Compound  System  Method  Remark  Result
fluorinated monoclinic ZrO$_{2}$(-111), with 18.0 F per nm²  etch step HF(g) → F (on 1 Zr) + H (on 1 O), with the surface's Zr-F and Zr-F formed, and O-Zr and Zr-F parted (HF splitting its H-F bond, starting over Zr and O), cell area 1.33 nm²  r2SCAN+rVV10  the saddle covers only a later part of the step; the surface is metastable, as it has a lower form; charges from the smooth valence density  summed Bader partial charge of the atoms supplied by the gas (transition state) -0.01 e
inward hopping of Cl at the Si termination of TaSi$_{2}$(10-12)  Cl coverage 1.0 atoms/nm², from the most stable surface site to the most stable subsurface site up to 2.15 Å deep  RPBE + harmonic transition-state theory on rescaled rev-vdW-DF2 geometries and vibrations  not checked against measurements; a host atom moved far off its site; the saddle leads to a state with a displaced host atom  log₁₀(k/s⁻¹) at 200 °C -60.5; log₁₀(k/s⁻¹) at 300 °C -47.8; log₁₀(k/s⁻¹) at 400 °C -38.9